Calculated properties

[r2SCAN+rVV10] free-standing α-Ga₂O₃(101̄0) thin film (corundum, R3̄c, 10 cation layers), orientation given for a 5.0 × 5.0 × 13.4 Å bulk cell, each surface carrying 3 adsorbed H₂O per 67 Å² (remark: not checked against measurements): energy relative to the bulk β (C2/m) phase and free H2O at 0 K = 140.6 meV per cation, energy of the crystal that it was cut from relative to the bulk β (C2/m) phase = -1.3 meV per cation